Calculated properties

- tetragonal H3 Ta1 V1 (P4/nmm): r2SCAN meta-GGA volume 7.8 A^3/atom